Simulation summary

compound	symmetry	functional	energy of mixing ΔE_mix (reference states: MgSe and MgO, both in space group P63mc) [meV per atom]
Mg6Se5O	P31m	r2SCAN-L	60.88